First-principles data

Task: estimate the r²SCAN result for TlTi5Se8 in C2/m.
Answer: bare Drude plasma energy 1.34 eV, lowest bare plasma energy over all polarisations 0.60 eV, energy of the lowest-lying plasmon 19.70 eV, solar-weighted absorptance of an optically thick sample 65 %, luminous transmittance of a 10 nm thick film 49 % and width of the hyperbolic frequency range 0.00 eV

Q: What does r2SCAN+U shifted to the HSE06 gap give for YFeSbO6 in P312?
A: The zero-frequency electronic refractive index is 2.23, the high-frequency relative permittivity is 4.97, the real refractive index (589 nm) is 2.78, the birefringence Δn at long wavelengths is 0.379, the birefringence (λ = 589 nm) is 1.106 and the direct absorption edge (α = 1 μm⁻¹) is 1.88 eV.